Ge3Si6C (Cm, No. 8), +1.5% [001] uniaxial strain | r²SCAN | strain energy Es 2.716 meV/atom | uniaxial stress (tension positive) 3.078 GPa